{"compound": "SnPt4S10", "space_group": "C2/m", "system": "at 4.5 GPa", "method": "TM", "theoretical minimum direct band gap [eV]": 0.710}
{"compound": "B20 MnSi", "space_group": "P213", "method": "v2-sregTM", "total magnetic moment per atom [Bohr magnetons per atom]": 0.50, "experiment": "saturation moment per atom = 0.2 μB (magnetization measurement)"}
{"compound": "Cu2Ir4TiZr", "space_group": "P4/mmm", "system": "under an applied pressure of 4 GPa", "method": "SevenNet-l3i5 (machine-learned potential)", "remark": "doubtful: it relaxed to a cell whose proportions differ from the given one's by over 8%", "mean atomic volume [Å3/atom]": 14.7}
{"compound": "CuNi6Rh", "space_group": "P4/mmm", "method": "DFT (PBEsol)", "mean atomic volume [Å3/atom]": 10.9}